Calculated properties

According to ωB97X-D3(BJ), gaseous PdCp(NH2)⁺ (doublet, cation of: amido(cyclopentadienyl)palladium) has a Hirshfeld charge on the Pd atom of 0.74 e, a Hirshfeld charge on the cyclopentadienyl ligand of 0.24 e, a Hirshfeld charge on the amido ligand of 0.02 e, a Hirshfeld spin population on the Pd atom of 0.34, a Hirshfeld spin population on the cyclopentadienyl ligand of 0.09 and a Hirshfeld spin population on the amido ligand of 0.57.